When tetragonal (P42/nmc) ZrO2 with Sn on 6.25% of the cation sites (clamped to the polar phase's (111) plane at -2% biaxial strain, in its own lowest orientation, one quasi-random Zr30Sn2O64 cell) is calculated with r²SCAN+rVV10, the Sn effective coordination number is 5.5, the mean Sn bond length is 2.059 angstrom, the Zr effective coordination number is 6.5, the mean Zr bond length is 2.142 angstrom, the O effective coordination number is 3.2 and the mean O bond length is 2.137 angstrom.